Calculated properties

We ran DFT (r2SCAN) on interstitial O in the Σ9 (221)[1-10] symmetric tilt GB of CsCl-structure RuAl (solute coverage of one atom per 0.80 nm²) (remark: not checked against measurements) and found that its segregation energy of the most favorable segregation site, with respect to an interstitial site in bulk RuAl (negative for binding) is -1.29 eV.